Task: estimate the PBEsol result for CdCa2AsSb (space group Cmc21) (in the unit cell of Ca2MgAsSb).
Answer: min. optical phonon freq. at Γ (imag. as negative) 52.54 cm^-1

Q: What does HSE06 give for wolframite-type NiMoO4 (space group P2/c) (remark: not the ground state)?
A: The min. Mo–1NN distance is 1.770 Å and the distance from molybdenum to the furthest atom in its first coordination sphere is 2.154 Å.

Q: What does PBEsol give for Ta2V4CN2 (space group C2)?
A: The min. optical phonon freq. at Γ (imag. as negative) is 137.4 cm^-1, the e-ph coupling constant is 0.330 and the electron mean free path λ (300 K) is 5.086 nm.

Task: estimate the r2SCAN result for ScGeS (space group P4/nmm) (on the lattice of YGeS).
Answer: N(E) within ~0.2 eV of E_F 0.349 states/eV per atom, intraband plasma frequency ω_p (isotropic average) 5.330 eV, free-carrier plasma energy in the ab plane 6.447 eV, Drude ħω_p (c-axis component) 1.452 eV, product of resistivity and electron mean free path, averaged over directions 16.25 10⁻¹⁶ Ω m² and basal-plane ρλ 11.42 10⁻¹⁶ Ω m²

Q: What does r2SCAN+D3(BJ) give for hafnium germanate (space group Pmn21)?
A: The electron band mass is 0.39 m₀.

Q: What does r2SCAN+rVV10 give for In2LaSbTe6 (space group Pm)?
A: The E_form is -0.64 eV per atom.

Task: estimate the r2SCAN+D3(BJ) result for ZrSSe (space group P21/m) (-1.5% biaxial strain in the (100) plane).
Answer: volume 23.7 Å³ per atom

Task: estimate the PBEsol result for AlHf4SiC2 (space group P-6m2).
Answer: elastic stiffness constant C33 283.6 GPa, elastic stiffness constant C44 123.8 GPa, VRH Poisson's ratio 0.210, aggregate compressional wave velocity V_P 5.397 km/s, polycrystalline transverse sound velocity 3.270 km/s and θ_D from the mean sound velocity 429.7 K